Simulation summary

Compound, Space group, Case, Functional, Remark, Result, experiment
Cd3PbSe4, Pm-3m, -, DFT-PBE, -, computed E_g 0.00 eV, -
CuSi2N3 (110), Cmc21, 9.5 Å film, DFT-r2SCAN, -, ionisation energy 4.59 eV, -
2H-silicon carbide (10-10), -, "13.3 Å film, hydrogen-capped", DFT (LDA), -, CBM depth below vacuum 2.61 eV, -
Al5Co2, P63/mmc, -, DFT (LDA), doubtful: it includes the strain energy of another functional's geometry, formation energy per atom -0.51 eV atom⁻¹, formation enthalpy -70 kcal/mol (hexagonal)
L12 Ni3Pt (111), Pm-3m, 10.6 Å film, DFT-r2SCAN, -, magnetization M 0.78 μ_B/atom, -
K2NiF4, I4/mmm, "neutral Ni vacancy, 28-atom cell", DFT-r2SCAN, -, total magnetic moment per cell 0.000 μB; largest atomic spin magnetic moment 1.719 μB, -
ordered Si0.5Ge0.375Sn0.125, R3m, "Bi_Sn center, 1 in 4", optB88-vdW, doubtful: it includes the strain energy of another functional's geometry, substitutional energy 0.98 eV, -
Sc2S2Se (100), I-4m2, 3.8 Å film, r2SCAN+D3(BJ), -, CBM depth below vacuum 4.29 eV, -